Q: What does r²SCAN give for melt-quenched amorphous Ta₆₂Si₃₈ (at.%) (remark: a learned potential made the glass; this method failed its lab check)?
A: The total thermal conductivity (T = 600 K) is 7.97 W/m-K.

Task: estimate the r2SCAN+rVV10 result for glassy (SiO₂)₀.₆₆₇(B₂O₃)₀.₁₇₃(Al₂O₃)₀.₁₆ (remark: a learned potential made the glass).
Answer: compressional wave velocity 5.75 km/s and transverse elastic wave velocity 3.40 km/s

Task: estimate the r²SCAN result for melt-quenched amorphous W₇₃Al₂₀Ni₇ (at.%) (remark: a learned potential made the glass).
Answer: mass density 15.263 g/cm³, mean coordination number 12.557, mean bond distance 2.818 Å and formation energy 0.253 eV/atom

Q: What does r2SCAN+rVV10 give for glassy (TiO₂)₀.₆₈₄(La₂O₃)₀.₂₃₇(Al₂O₃)₀.₀₇₉ (remark: a learned potential made the glass; this method failed its lab check; its conductivities tend to be low)?
A: The Allen–Feldman thermal conductivity κ_AF at 300 K is 0.873 W/m-K and the thermal diffusivity a (T = 300 K) is 0.366 mm²/s.